Computed values

| crystal | space group | case | functional | remark | result |
|---|---|---|---|---|---|
| Al6As5P | C222 | under biaxial strain of -0.75% in the (001) plane | GFN1-xTB (tight binding) | - | cell volume per atom 21.5 Å³ per atom |
| CsYHgF6 | P312 | - | PET-MAD-S 1.6 (machine-learned potential) | - | cell volume per atom 22.5 Å³ per atom |
| Ga8NP7 | P-4m2 | - | DFT (PBEsol) | without LO-TO splitting | highest phonon wavenumber at q = 0 (without LO–TO splitting) 498 cm⁻¹ |
| Ta3ZrW2C3 (tantalum zirconium tungsten carbide) | P3m1 | - | r2SCAN meta-GGA | - | density 13.89 g/cm3; average nearest-neighbor distance ⟨dNN⟩ 2.179 angstrom; lattice constant a 3.124 angstrom; unit-cell edge length c 14.67 angstrom; average distance from the Zr site to its 3 nearest neighbors 2.294 angstrom |